DFT results

amorphous InGaZnO_x (In/Ga/Zn molar ratio 2/3/1), In atom (bonded to 5 O; to 6 O without the defect; 2.80 Å from the defect) at an O vacancy with one H 3.9 Å away (charge -1; as H on metal; the missing O was bonded to 1 In, 2 Ga and 1 Zn; the metals nearest to the vacant site are Zn at 1.5 Å, Ga at 1.8 Å, Ga at 2.1 Å, Zn at 2.6 Å and In at 3.6 Å)
functional: HSE06 on r2SCAN geometries
remark: such values missed their lab check, which had only other elements; a learned potential made the glass; metals trap two of the electrons, and in HSE06 such forms are almost never as stable as charge +1
nuclear quadrupole interaction constant C_Q(¹¹⁵In): 173 MHz

Ir(EtCp)(CO)2 adsorbed on Ir(111) precovered with 7.4 O per nm², surface cell area 1.61 nm²
functional: optB88-vdW//rev-vdW-DF2
remark: the same calculation in rev-vdW-DF2 missed its lab check on clean surfaces
adsorption energy E_ads (negative = bound): -1.91 eV

hexagonal NbB2 (P6/mmm), iridium hopping between interstitial positions
functional: r²SCAN
q_Bader(Ir) at the transition state: -0.90 e
local magnetic moment on Ir in the transition state: 0 μ_B
saddle-point relaxation volume: 27.5 Å3
d_min(Ir-B) at the TS: 2.10 Å
d_min(Ir-Nb) at the TS: 2.23 Å

SnF3-NHSn(OH)3 in an aqueous medium, bond at the dash intact, prior to any attack
functional: ωB97M-V/SMD//B3LYP-D4
Wiberg bond order (WBO) of the tin–nitrogen bond to the leaving group: 0.90
net atomic charge of the tin centre from intrinsic atomic orbitals: 2.15 e
IAO charge q(N) of the leaving atom: -1.14 e
orbital energy of the HOMO: -10.804 eV
lowest virtual orbital energy εL (possibly a diffuse state): -0.863 eV